Calculated properties

According to DFT-PBE, ScInN2 (space group P-4m2) has a wavenumber of the lowest-lying optical phonon at the Brillouin zone centre (negative if imaginary) of 160.1 cm^-1. At the DFT-r2SCAN level, a two-dimensional crystal of hafnium(IV) oxide (HfO2) shows a VBM depth below vacuum of 8.3 eV. At the rev-vdW-DF2 level, ordered WSe1.5Te0.5 (space group P3m1) (P3m1 order with 24% unlike pairs) (remark: doubtful: it includes the strain energy of another functional's geometry) shows an E − E(P3m1 order, 6% unlike pairs) of 0.072 meV per atom. According to DFT-PBEsol, L12 MnZn3 (space group Pm-3m) (on the lattice of TiZn3) has a density of states within about 0.2 eV of the Fermi energy of 0.599 states/eV per atom, a mean Fermi velocity ⟨v_F⟩ of 5.146 10⁵ m/s, a degree of spin polarisation around E_F of -37.82 %, a Hill-averaged shear modulus G_H of 35.95 GPa, a Hill-averaged Young's modulus of 90.45 GPa and an elastic stiffness coefficient c11 of 87.66 GPa. According to DFT-r2SCAN, a sheet of MoSe2 (-2% biaxial strain in its plane) has an EA of 3.8 eV. At the PET-OMat-S (machine-learned potential) level, MgSnSeTe (space group P4/mmm) (-0.75% uniaxial strain along [110]) shows an E(ε) − E(0) of 0.537 meV per atom and a uniaxial normal stress (compression negative) of -0.835 GPa. At the DFT-PBEsol level, ZrGe2SiO8 (space group C2) (+3% biaxial strain in the (001) plane) shows a cell length a of 7.627 Å, a unit cell dimension b of 7.568 Å, a cell length c of 7.494 Å, a D_calc of 3.014 g/cm^3, a ⟨d_NN⟩ of 1.712 Å and a minimum distance from Ge to its nearest neighbors of 1.737 Å. According to DFT-PBE, lead(II) zirconate (PbZrO3) (space group Pm-3m) (at 5 GPa) has a wavenumber of the lowest-lying optical phonon at the Brillouin zone centre (negative if imaginary) of -129.8 cm^-1. According to DFT (LDA), gallium aluminum nitride (GaAl2N3) (space group P3m1) (remark: doubtful: it includes the strain energy of another functional's geometry) has an E_form of -1.6 eV per atom. At the DFT-r2SCAN level, tungsten vanadium oxide (WVO4) (space group Cmmm) shows a magnetization M of 0.4 Bohr magnetons per atom. At the MACE-MPA-0 (machine-learned potential) level, ordered Sn0.5Si0.5Se2 (space group I-4) shows a compression modulus of 15 GPa. According to DFT-PBE, Fe2Co3Ni3 intermetallic (space group R-3m) has a cell length a of 4.009 Å, a cell length c of 19.42 Å, a D_calc of 8.562 g/cm^3 and a ⟨d_NN⟩ of 2.409 Å.